Simulation summary

crystal & symmetry & functional & result \\
\hline
In1 Pt1 Sc1 & P-62m & PBEsol + SOC & plasma energy (a) 2.7 eV; plasma energy (c) 4.2 eV \\
Ag3 In1 La3 Mg2 & Amm2 & r2SCAN & plasma energy 3.0 eV; root mean square Fermi speed 0.31 ×10⁶ m/s; coupling weighted logarithmic mean phonon energy 8.4 meV; coupling weighted root mean square phonon energy 11 meV; lambda times mean square phonon energy 77 meV²; phonon energy below which half of lambda lies 8.1 meV \\
Al1 C2 Hf4 Sn1 & P-6m2 & r2SCAN & plasma energy 4.3 eV; root mean square Fermi speed 0.65 ×10⁶ m/s; coupling weighted logarithmic mean phonon energy 20 meV; coupling weighted root mean square phonon energy 30 meV; lambda times mean square phonon energy 240 meV²; phonon energy below which half of lambda lies 18 meV \\
L10 PtZn & - & PBEsol + SOC & plasma energy (a) 6.4 eV; plasma energy (c) 8.3 eV \\